Calculated properties

trigonal Ba3ZnSb2O9 (space group P-3m1) | r2SCAN shifted to the HSE06 gap | refractive index at 589 nm (across c) 2.16 | refractive index at 589 nm (along c) 2.17
trigonal RbHgSbCl6 (space group P312) | r2SCAN+rVV10 | electrons per atom (filled shells, Rb 4p) 6.0 | band centre from the valence band top (filled shells, Rb 4p) -9.26 eV | electrons per atom (filled shells, Hg 5d) 10 | band centre from the valence band top (filled shells, Hg 5d) -5.67 eV | electrons per atom (filled shells, Sb 5s) 2.0 | band centre from the valence band top (filled shells, Sb 5s) -6.90 eV
rhombohedral Sn2Se3 (space group R-3c) | r2SCAN+rVV10 | elastic constant (C11) 68.4 GPa | elastic constant (C12) 45.3 GPa | elastic constant (C13) 46.7 GPa | elastic constant (C33) 91.4 GPa | elastic constant (C44) 17.4 GPa | elastic constant (C14) -2.0 GPa
Ba5Ge3F (space group I4/mcm) | r2SCAN meta-GGA | field gradient Vzz (F) 0.26 ×10²¹ V/m² | field gradient's asymmetry (F) 0.00
Ti8CN2 (space group C2/m) | r2SCAN meta-GGA | plasma frequency 1.76 eV | rms Fermi velocity 2.02 ×10⁵ m/s | resistivity times mean free path 36.1 ×10⁻¹⁶ Ω m² | lowest plasma frequency 1.63 eV | highest plasma frequency 1.95 eV | resistivity times mean free path along best axis 29.3 ×10⁻¹⁶ Ω m²
triclinic C17H15ClO (space group P-1) | r2SCAN+SOC | valence spin splitting 0.00 meV | valence spin splitting coefficient α 0.00 eV Å | conduction spin splitting 0.00 meV | conduction spin splitting coefficient α 0.00 eV Å
orthorhombic Sr5LaZn6 (space group Cmmm) | r2SCAN meta-GGA | states at the Fermi level 0.64 per eV per atom
monoclinic Na2Cu2ZrS4 (space group C2/m) | r2SCAN meta-GGA | quadrupole coupling size (Cu) 9.63 MHz | highest NQR line (Cu) 4.91 MHz | field gradient Vzz (Zr) -3.13 ×10²¹ V/m² | field gradient's asymmetry (Zr) 0.93 | quadrupole coupling size (Zr) 13.3 MHz | highest NQR line (Zr) 3.56 MHz